Calculated properties

Task: estimate the DFT-PBEsol result for InZr₂N (space group P6₃/mmc, hexagonal) (ε = +1.5% along [0001], all other strain components zero) (remark: without LO-TO splitting).
Answer: highest zone-center phonon frequency 520 cm⁻¹

Task: estimate the DFT-PBEsol result for Fe3Si (space group Fm-3m) (-2.4% uniaxial strain along [001]) (remark: without LO-TO splitting).
Answer: highest zone-center phonon frequency 356 cm⁻¹